Calculated properties

LDA on r2SCAN+rVV10 geometries run on wurtzite-phase AlN (0001) layer between two grounded Ru (0001) contacts, 8 cation planes thick, hcp Ru strained to fit the film, abrupt single-domain model, with 1/3 H added for each outermost cation at its top interface, polarized toward the top interface (remark: not checked against measurements; includes any change in the interface's reconstruction) finished: ΔE relative to the stoichiometric interface, H₂ reference at 0 K, uncorrected = -0.59 eV per H added
PBEsol on r2SCAN+rVV10 geometries run on RuAl/Hf₀.₅Zr₀.₅O₂/RuAl capacitor (polar Pca2_1 (001) film, (110) electrodes, short-circuited), 8 cation monolayers, ordered alloy, CsCl-type RuAl adapted to the film's in-plane lattice, sharp single-domain model, polarization taken relative to cubic fluorite, top interface with 1/2 additional H per outermost cation, polarization pointing from the top interface toward the bottom (remark: not checked against measurements; includes any change in the interface's reconstruction) finished: ΔE relative to the stoichiometric interface, H₂ reference at 0 K, uncorrected = -0.69 eV per H added